DFT results

formula	system	method	remark	electronic energy of the singlet relative to the triplet [eV]
gaseous VO2⁻	triplet, anion of: vanadium dioxide	B2GP-PLYP-D3(BJ)//ωB97X-D3(BJ)	the singlet is spin-contaminated, so the true gap is probably about twice this	0.18